| crystal | space group | method | result | experimental value |
|---|---|---|---|---|
| tetragonal Al₂CuO₄ | P4₂/mcm, #132 | r2SCAN+U | density 3.69 g/cm³; energy above competing phases 168 meV/atom | Al2CuO4 (Fd-3m): density 4532 kg/m³ (293 K) |
| CdIn2S4 | Fd-3m | r²SCAN | density 4.81 g/cm³; energy above competing phases -36 meV/atom; cohesive energy 3.33 eV/atom | density 4.93 g/cm³ (spinel) |
| hexagonal AlOs₃Tc₄ | P6̄m2, #187 | r²SCAN | density 14.57 g/cm³; energy above competing phases 167 meV/atom; cohesive energy 6.69 eV/atom; states at Fermi level 0.66 per eV per atom | - |
| monoclinic Al₂Ge₃N₄ | P2₁/m, #11 | r²SCAN | density 4.60 g/cm³; energy above competing phases 131 meV/atom; cohesive energy 4.88 eV/atom | - |
| tetragonal Fe₂AcGe₂ | I4/mmm, #139 | r²SCAN | density 8.20 g/cm³; energy above competing phases 74 meV/atom; cohesive energy 4.49 eV/atom; states at Fermi level 0.53 per eV per atom | - |
| orthorhombic W₅Nb₃Mg₂ | Cmcm, #63 | r²SCAN | density 11.65 g/cm³; energy above competing phases 34 meV/atom; cohesive energy 6.27 eV/atom; states at Fermi level 0.44 per eV per atom | - |
| tetragonal Hg₅Pd₆Ni | P4/nmm, #129 | r²SCAN | density 14.09 g/cm³; energy above competing phases 36 meV/atom; cohesive energy 2.80 eV/atom; states at Fermi level 0.36 per eV per atom | - |
| monoclinic Ni₄Sr₈O₁₅ | C2/m, #12 | r²SCAN | density 5.51 g/cm³; energy above competing phases 24 meV/atom; cohesive energy 5.06 eV/atom; states at Fermi level 0.13 per eV per atom | - |
| Ba2Mg3O5 | Cmcm | r²SCAN | density 4.97 g/cm³; energy above competing phases 52 meV/atom; cohesive energy 5.18 eV/atom | - |
| YCoSi2 | Cmcm | revTPSS | density 5.34 g/cm³; states at Fermi level 0.48 per eV per atom | - |
| orthorhombic SnZn₃O₅ | Pmma, #51 | r2SCAN+rVV10 | density 6.14 g/cm³; energy above competing phases 87 meV/atom; cohesive energy 4.20 eV/atom | - |
| cubic Hg₄PoS₃ | P4̄3m, #215 | r2SCAN+rVV10 | density 8.08 g/cm³; energy above competing phases 79 meV/atom; cohesive energy 1.94 eV/atom; states at Fermi level 0.01 per eV per atom | - |
| monoclinic CrMn₂SbS₆ | Cc, #9 | r2SCAN+rVV10 | density 3.89 g/cm³; energy above competing phases 48 meV/atom; cohesive energy 3.96 eV/atom; states at Fermi level 0.15 per eV per atom | - |
| trigonal AlScZnMgS₅ | P3m1, #156 | optB86b-vdW | density 2.92 g/cm³; energy above competing phases 53 meV/atom | - |
| rhombohedral BiY₃O₆ | R3̄m, #166 | r2SCAN+rVV10 | density 6.04 g/cm³; energy above competing phases 171 meV/atom; cohesive energy 6.38 eV/atom | - |
| Ti2VTeSe4 | P-1 | r2SCAN+rVV10 | density 5.68 g/cm³; energy above competing phases 28 meV/atom; cohesive energy 4.66 eV/atom; states at Fermi level 0.51 per eV per atom | - |